DFT results

Within vdW-DF-cx, Pb3NbPO8 in R3m (fixed Pb3VPO8 cell) (remark: doubtful) is found to have a directionally averaged hole effective mass (harmonic mean) of 2.837 m0.
Within r²SCAN+D4, SiO2 in P6222 is found to have a calculated band gap E_g of 6.29 eV. Measurements on SiO2 (phase not stated) find a band gap of 9.0 eV (indirect).